Simulation summary

α-cristobalite SiO2 (101) with silanol number α_OH = 4.9 nm⁻² (single silanols), C atom (in C7H12HfNO2; bonded to H, 2 C and Hf; one of 5 alike) of the adsorbed product of the step O-Hf(C5H5)(NMe2)2* + H2O2 → O-Hf(C5H5)(NMe2)(OOH)* + HNMe2 (earlier: HfCp(NMe2)3 binds at O-H and loses NMe2 as HNMe2), coverage 0.61 per nm² | r²SCAN ΔSCF on r²SCAN+rVV10 geometries (remark: not checked against measurements; the product may have lower forms) | C 1s BE shift from gas-phase CpHf(NMe2)3 (reference atom: C bonded to H, 2 C and Hf) 0.04 eV
clean monoclinic HfO2(-111) slab, C atom (bonded to 3 H and Al) of intact adsorbed AlMe2(OiPr), coverage 0.76 per nm² | PBEsol ΔSCF on r²SCAN+rVV10 geometries (remark: not checked against measurements) | core-level C 1s binding-energy shift (relative to C bonded to 3 H and Al in gaseous AlMe2(OiPr), 1.95 Å from its heavy neighbour) -1.12 eV
4H-SiC with SiO2 films on its polar faces, C atom (bonded to 1 C at 1.69 Å and 3 Si at 1.91 to 1.96 Å; bonded to the added C; 6.4 Å into the 4H-SiC from the interface at the Si face (0001) of 4H-SiC) at C on Si's site (charge 0; 5.8 Å into the 4H-SiC from the interface at the Si face (0001) of 4H-SiC) in a stack | HSE06 ΔSCF (remark: atoms' shifts narrowly missed their lab check; one small model of the interface) | C 1s BE shift (reference: mean peak position inside defect-free 4H-SiC) 0.66 eV
bare Co(0001) surface, C atom (bonded to 3 H and C; 3.8 Å above the adsorbate-free surface's top heavy atom) of intact adsorbed AlEt3, coverage 1.19 per nm² | PBEsol ΔSCF on r²SCAN+rVV10 geometries (remark: not checked against measurements; partly dissociated, with a bond stretched by over 18%; at best metastable, as a reacted form is lower; the hole is probably overscreened in this small cell) | core-level C 1s binding-energy shift (relative to C bonded to 3 H and C in gaseous AlEt3, after adding the adsorbate-free surface's work function) -0.86 eV
hydroxylated α-Al2O3 (0001) facet with bridge-bonded OH at a surface concentration of 15.3/nm², C atom (bonded to H and 2 C; one of 6 alike) of intact adsorbed Mg(EtCp)2, coverage 0.73 per nm² | PBEsol ΔSCF on r²SCAN+rVV10 geometries (remark: not checked against measurements; partly dissociated, with a bond stretched by over 18%) | core-level C 1s binding-energy shift (relative to C bonded to H, 2 C and Mg in gaseous Mg(EtCp)2, a mean over 6 such atoms) -2.88 eV
Si(100)(2×1) with 0.5 ML NH2 and 0.5 ML H paired on each dimer, with NH2 confined to one side of the row, C atom (bonded to 3 H and Ga; one of 3 alike) of intact adsorbed GaMe3, coverage 0.85 per nm² | r²SCAN ΔSCF on r²SCAN+rVV10 geometries (remark: not checked against measurements) | ΔBE(C 1s) vs. C bonded to 3 H and Ga in GaMe3(g) -2.20 eV | initial-state component of the C 1s core-level binding energy shift, referenced to C bonded to 3 H and Ga in isolated gas-phase GaMe3 -0.81 eV | final-state part of the C 1s binding-energy shift vs. C bonded to 3 H and Ga in gas-phase TMGa -1.39 eV
clean β-Si3N4(0001) surface, C atom (bonded to 3 H and N; C-N 1.45 Å; one of 3 alike) of intact adsorbed Zr(NEtMe)4, coverage 0.67 per nm² | r²SCAN ΔSCF on r²SCAN+rVV10 geometries (remark: not checked against measurements; the surface is metastable, as it has a lower form; partly dissociated, with a bond stretched by over 18%) | carbon 1s core-level binding-energy shift relative to gas-phase TEMAZ C bonded to 3 H and N, averaged over 4 atoms 0.43 eV | initial-state part of the C 1s shift (relative to C bonded to 3 H and N in gaseous Zr(NEtMe)4, a mean over 4 such atoms) 1.45 eV | final-state (screening) part of the C 1s shift (relative to C bonded to 3 H and N in gaseous Zr(NEtMe)4, a mean over 4 such atoms) -1.02 eV